Computed values

With r2SCAN on r2SCAN+rVV10 geometries, we obtain for a surface Zr atom (bonded to 6 O, and to Cl of the adsorbate; 0.9 Å below the adsorbate-free surface's top heavy atom) beside the adsorbed product of the step MoO2Cl2 → MoO2Cl* + Cl* on clean monoclinic ZrO2(-111) surface (adsorption density 0.75 nm⁻²) (remark: the product may have lower forms) a Bader charge of Zr (ground state) of 2.65 e and a Bader charge of Zr (with the core hole, counting its charge) of 2.68 e.